Simulation summary

A complex of beryllium at the gallium position and phosphorus at the nitrogen position in wurtzite gallium nitride (space group No. 186) (charge 0, spin 1/2, about Cs symmetry, nucleus: Ga with 3 N at 1.92 to 1.93 Å and 1 P at 2.25 Å, 2.25 Å from the atom with the most spin) was studied in DD-PBE0 on HSE06 geometries, where its ⁶⁹Ga quadrupole coupling constant equals 10.2 MHz and its net unpaired spin inside the atomic Voronoi polyhedron equals 0.011 electrons.